Computed values

single adsorbed cobalt atom on (100)-oriented copper strained 1.5% in biaxial tension by RPBE (remark: not checked against measurements) → hopping diffusion barrier in the easiest direction 0.606 eV, barrier for exchange with a surface atom 0.556 eV
isolated Cu adatom on Ir(111) covered with 0.25 ML of S by RPBE (remark: not checked against measurements; the added element's arrangement is assumed) → hopping diffusion barrier in the easiest direction 0.268 eV